Calculated properties

With transition-state theory on optB88-vdW//r2SCAN+rVV10, we obtain for bis(dimethylamino)dimethylsilane adsorbed on clean molybdenum (110) surface (1.12 nm² of surface per supercell) (remark: not checked against measurements; crowded by its periodic images) a Arrhenius activation energy of molecular desorption (250 °C) of 1.49 eV, a log10 of the rate constant of molecular desorption in s⁻¹ (150 °C) of 3.7, a log10 of the rate constant of molecular desorption in s⁻¹ (250 °C) of 7.1, a log10 of the rate constant of molecular desorption in s⁻¹ (350 °C) of 9.4 and a log10 of the rate constant of molecular desorption in s⁻¹ (450 °C) of 11.0.

With HSE06 on r2SCAN geometries, we obtain for a hydroxyl's H at interstitial H (charge -1; with two electrons trapped on metals) in amorphous InGaZnO4 (cooled at 270 K/ps) (remark: such values missed their lab check, which had only other elements; a learned potential made the glass; some sites may ionize in a larger cell; some sites aren't minima in HSE06; most sites include a lasting rearrangement of the glass; most sites are probably less stable than at charge +1) a size of the quadrupole coupling C_Q of ²H (mean over the 5 sites where its O is bonded to 2 In and 1 Zn) of 0.235 MHz, a size of the quadrupole coupling C_Q of ²H (mean over the 3 sites where its O is bonded to 1 In and 1 Ga) of 0.286 MHz, a size of the quadrupole coupling C_Q of ²H (mean over the 4 sites where its O is bonded to 1 In, 1 Ga and 1 Zn) of 0.257 MHz and a size of the quadrupole coupling C_Q of ²H (mean over the 4 sites where its O is bonded to 1 In and 2 Zn) of 0.266 MHz.

Calculations on SiF3 adsorbed on Ti5Si3(0001) exposing both Si and Ti atoms with optB88-vdW//rev-vdW-DF2 (remark: the same calculation in rev-vdW-DF2 missed its lab check; the program warned about an electronic state) yield a formation energy (against HF(g), SiH4(g) and H2(g)) of -5.64 eV.

Calculations on I2/RhSi(011) (MnP-type, Si-terminated, axes b < a < c) with RPBE//rev-vdW-DF2 (remark: the same calculation in rev-vdW-DF2 missed its lab check on binding energies; some starts fell apart, so it may be short-lived) yield a harmonic free energy of adsorption at 10 Pa (200 °C) of 0.55 eV, a harmonic free energy of adsorption at 10 Pa (300 °C) of 0.78 eV and a harmonic free energy of adsorption at 10 Pa (400 °C) of 1.01 eV.

With r2SCAN+rVV10, we obtain for the band of the rock of CH3 bonded to Si (mixed with the antisymmetric Si-C stretch of CH3 bonded to Si; the 4th highest in wavenumber of 4 such; one mode per cell) at the reacting site after the step N-H* + SiMe3(NMe2) → N-SiMe2(NMe2)* + CH4 on (0001) face of beta-Si3N4 carrying 6.0 NH2 sites and 6.0 NH sites per nm² (computational cell 1.5 nm² in area) (remark: the product may have lower forms) a share of the named motion in the band of 50 %.

Calculations on the phosphorus–vacancy complex (P_{N}–v_{N}) in GaN (charge state +3) with r2SCAN (remark: such values missed their lab check) yield an initial-state N 1s binding-energy shift from the perfect crystal (one atom 2.9 Å from the defect's centre) of 1.30 eV, an initial-state N 1s binding-energy shift from the perfect crystal (mean over 2 atoms 3.5 Å from the defect's centre) of 1.42 eV, an initial-state N 1s binding-energy shift from the perfect crystal (one atom 4.0 Å from the defect's centre) of 1.43 eV, an initial-state N 1s binding-energy shift from the perfect crystal (mean over 2 atoms 4.2 Å from the defect's centre) of 1.35 eV and an initial-state N 1s binding-energy shift from the perfect crystal (mean over 2 atoms 4.5 Å from the defect's centre) of 1.28 eV.

Calculations on the Σ7 (111) twist grain boundary in rock-salt TiN with r2SCAN + Landauer transport (remark: this method missed its lab check on pure metals' clean boundaries; may not be converged) yield a specific resistance of 0.924 fΩ m², a mean electron reflection probability of 55.0 % and a Landauer conductance per area of 0.5950 ×10¹⁵ S/m².

With r2SCAN, we obtain for a substitutional hafnium impurity at the yttrium site (Hf_{Y}) in trigonal YOF (remark: this charge state isn't settled) a distance from the Hf atom to its nearest neighbour, O (charge 0) of 2.07 Å, a displacement of the Hf atom from the lattice site (charge 0) of 0.24 Å, a distance from the Hf atom to its nearest neighbour, O (charge -1) of 2.01 Å and a displacement of the Hf atom from the lattice site (charge -1) of 0.13 Å.

Calculations on the reaction Al(C2H5)(MeCp)* → Al(C2H5)* + (MeCp)* on Al/Sc-terminated Al3Sc(111) with optB88-vdW//rev-vdW-DF2 (remark: this method puts whole depositions too far uphill) yield a reaction energy (each species adsorbed separately) of -0.77 eV.

Calculations on the elementary step c-(CH(O)CHCHCHCHCH)* → C6H6* + O* over Ru(10-11) with RPBE//rev-vdW-DF2 yield an activation barrier from the adsorbed reactant of 0.48 eV.

With r2SCAN ΔSCF on HSE06 geometries, we obtain for an O atom (bonded to 3 Al at 1.80 to 1.86 Å; 4.1 Å from the defect's centre; 2.8 Å into the amorphous Al2O3 from the interface) at interstitial H (charge -1; 0.1 Å into the amorphous HfO2 from the interface) in a stack of HfO2 on Al2O3 (both amorphous) (remark: atoms' shifts narrowly missed their lab check; one small model of the interface; includes a wider rearrangement of the stack; the band offset between the layers probably has the wrong sign) a core-level O 1s binding-energy shift (relative to the mean line inside the amorphous HfO2 without the defect) of 0.50 eV.

With PBE0-D3(BJ)//ωB97X-D3(BJ), we obtain for the gas-phase dissociative ionization e⁻ + Si(OH)(OMe)2 → Si(OMe)2⁺ + OH + 2 e⁻ (remark: not checked against measurements) a thermochemical threshold energy at 0 K of 11.82 eV.

Calculations on MoO2Cl2(ads) on β-Mo2N(001) (Mo/N-term.) with RPBE//rev-vdW-DF2 (remark: the same calculation in rev-vdW-DF2 missed its lab check on binding energies) yield a harmonic free energy of adsorption at 10 Pa (200 °C) of -2.08 eV, a harmonic free energy of adsorption at 10 Pa (300 °C) of -1.78 eV and a harmonic free energy of adsorption at 10 Pa (400 °C) of -1.48 eV.

With HSE06 + transition-state theory with a kT/h prefactor, we obtain for an O vacancy defect near the interface of an amorphous Al2O3 film with a β-Ga2O3(-201) substrate (6.0 Å into the β-Ga2O3 from interface 1, total charge 0, reaction: the O vacancy + H2 → 2 H on its cations) (remark: one path at one site in one model; the H2 is bound to the site; not checked against measurements) a log10 of the zero-point-corrected reverse rate per second (at 125 °C) of -10.1 and a log10 of the zero-point-corrected reverse rate per second (at 400 °C) of -0.5.

With r2SCAN, we obtain for an interstitial Mg atom in organosilicate glass (SiCOH) with CH3:Si = 1:1 (charge state +1, averaged over the lowest-energy site in each cell) (remark: this method missed its lab check; the glass is a bond-switching model) a distance from Mg to its nearest atom of 2.11 Å.

Calculations on the reaction 1/2 Br2(g) → Br(surface) on initially bare Si0.5Ge0.5(100), with buckled dimers (p(2×2)), after adsorbing 3.3 Br per nm² (periodic surface cell, 1.23 nm² in area) with (RPA+rSE)@PBEsol//r2SCAN+rVV10 (remark: r2SCAN+rVV10 missed its lab check on metals; one random arrangement of the alloy) yield a mean reaction energy (from zero up to this coverage) of -2.19 eV.